First-principles data

Task: estimate the r2SCAN result for orthorhombic Ti₃Sb₄O₁₂ (space group Ccc2).
Answer: EST(h⁺) 0.62 eV and hole polaron level above the VBM 1.63 eV

Q: What does HSE06+D3 give for the neutral point defect V_S in trigonal Sr₂Bi₂S₅ (space group P3̄m1) (sulfur chemical potential at its upper limit)?
A: The defect formation energy is 2.15 eV.

Task: estimate the r2SCAN result for the orthorhombic TaV₂C (041) surface (space group Cmcm).
Answer: E_surf 3.06 J m⁻²

Q: What does r²SCAN+rVV10 give for rhombohedral CsMo₆Te₇ (space group R3̄)?
A: The volumetric mass density is 6.80 g/cm3, the signed distance to the hull of all other phases (positive above) is 1 meV atom⁻¹, the cohesive energy per atom is 4.33 eV/atom and the Fermi-level density of states is 0.31 per eV per atom.

Task: estimate the r2SCAN result for orthorhombic Hf₃Os (space group Immm).
Answer: cell volume per atom 19.4 Å³ per atom

Task: estimate the r2SCAN result for Co7PtSi16 (space group Fm-3m).
Answer: volumetric mass density 5.68 g/cm3, signed distance to the hull of all other phases (positive above) 0 meV atom⁻¹, cohesive energy per atom 5.14 eV/atom and Fermi-level density of states 0.30 per eV per atom

Task: estimate the HSE06 result for tetragonal BiCoC₃O₃ (space group I4₁/amd).
Answer: calculated Eg 2.24 eV

Task: estimate the r2SCAN result for the tetragonal Hf₄Ru₅In (001) surface (space group P4/mmm).
Answer: E_surf 2.01 J m⁻²